Simulation summary

| Compound | Space group | Case | Theory | Remark | Ballistic conductance [G₀] | Ballistic conductance per cross-sectional area [×10¹⁵ S/m²] | Ratio to the bulk's ballistic conductance per area | Ratio to the bulk's conductivity (at the same constant relaxation time) |
|---|---|---|---|---|---|---|---|---|
| aluminum | Fm-3m, #225 | freestanding 1.27-nm-diameter nanowire oriented along the [111] direction, periodic cell of 55 atoms, current parallel to the wire, at 300 K | PBEsol on rescaled r2SCAN geometries | not checked against measurements | 10.6 | 0.639 | 0.433 | 0.292 |